With DFT-LDA, we obtain for a sheet of SrBiS2F an ionization energy of 5.36 eV.
Calculations on Ca₂ZnBi₂ in Ibam with PET-OMat-S (machine-learned potential) yield a Voigt–Reuss–Hill shear modulus of 14.02 GPa and a polycrystalline Young's modulus (Hill) of 37.00 GPa.